polar o-HfO2 co-doped on the cation sublattice with Sc (6.25%) and V (6.25%), fully relaxed Hf28Sc2V2O64 supercell, one special quasi-random structure by r2SCAN+rVV10 → effective coordination number of oxygen 3.2, mean interatomic distance from O to its bonded neighbors 2.094 Å